Computed values

At the ωB97X-D3(BJ) level, gaseous ScCl3(thf)⁺ (doublet, cation of: trichloro(tetrahydrofuran)scandium) shows a most positive spin population of an individual chlorine atom from Hirshfeld analysis of 0.50 and a Hirshfeld spin population on the tetrahydrofuran ligand of 0.00.

At the ωB97X-D3(BJ) level, gaseous NbCl4(NHtBu)⁻ (doublet, anion of: (tert-butylamido)tetrachloroniobium) shows a most positive spin population of an individual chlorine atom from Hirshfeld analysis of 0.06 and a Hirshfeld spin population of the NHtBu ligand of 0.05.